According to r2SCAN, a Ga atom (bonded to 5 O; 3.53 Å from the defect) at an O vacancy (charge +2; the missing O was bonded to 3 In; nearest metals In at 2.3 Å, In at 2.5 Å, In at 2.7 Å, In at 3.2 Å and Ga at 3.5 Å) in amorphous InGaZnO4 (cooled at 270 K/ps) (remark: such values missed their lab check; a learned potential made the glass; the sign means little, as η is near 1) has a gallium-71 quadrupolar coupling C_Q of 14.2 MHz and an EFG asymmetry parameter η of 0.97.
At the RPBE//rev-vdW-DF2 level, the reaction Ni(CH2CHCH2)(Cp)* → Ni(CH2CHCH2)* + (Cp)* on Ni/Si-terminated NiSi(111) (remark: this method puts whole depositions too far uphill) shows a reaction energy at infinite separation of the adsorbed species of -1.96 eV.
At the r2SCAN+rVV10 level, a top Ga atom (originally bonded to 3 F and 2 O) carrying 1 HCOO (the surface has 1 F fewer) on fluorinated β-Ga2O3(010), with 11.6 F per nm² (1.37 nm² cell) (remark: the surface is metastable, as it has a lower form) shows a q_Bader(Ga) of 2.12 e, an overall QTAIM (Bader) charge of the ligands of -0.62 e, a displacement of the Ga atom away from the surface of 0.16 Å, a shortest Ga–surface bond length of 1.91 Å and a no. of Ga-surface bonds left of 5.
At the rev-vdW-DF2 level, the reaction SiCl3N(CH3)2* → N(CH3)2* + SiCl3* on Si/Ti-terminated C54-TiSi2(131) (axes a < b < c) (remark: not checked against measurements) shows a reaction energy at infinite separation of the adsorbed species of -1.52 eV.